Computed values

Q: What does EAM (force field) give for the Fe$_{5}$PtPdNi$_{3}$(010) surface (No. 38) (7.2 Å thick film)?
A: The surface energy is 1.91 J/m².

Task: estimate the optB88-vdW result for the (010) surface of V5Mo (C2/m) (8.5 Å film) (remark: doubtful: it includes the strain energy of another functional's geometry).
Answer: surface energy 2.61 J/m²

Q: What does DFT-HSE06 give for the CuGeNO(010) surface (No. 26) (13.5 Å thick film)?
A: The surface energy is 1.41 J/m².

Q: What does DFT-PBEsol give for the HfInSe$_{2}$(11$\bar{2}$0) surface (No. 160) (7.2 Å thick film)?
A: The surface energy is 0.66 J/m².

Task: estimate the DFT (LDA) result for the Sc$_{2}$Se(100) surface (No. 62) (10.8 Å thick film) (remark: doubtful: it includes the strain energy of another functional's geometry).
Answer: surface energy 1.13 J/m²

Q: What does r2SCAN+SOC give for the Zr$_{4}$CuAs(101) surface (No. 124) (8.3 Å thick film) (remark: doubtful: it includes the strain energy of another functional's geometry)?
A: The surface energy is 1.72 J/m².

Q: What does DFT-PBEsol give for the (100) surface of WPt4Cu3 (I4/mmm) (9.7 Å film)?
A: The surface energy is 2.41 J/m².

Task: estimate the DFT (LDA) result for the CuClI(010) surface (No. 2) (11.7 Å thick film) (remark: doubtful: it includes the strain energy of another functional's geometry).
Answer: surface energy 0.50 J/m²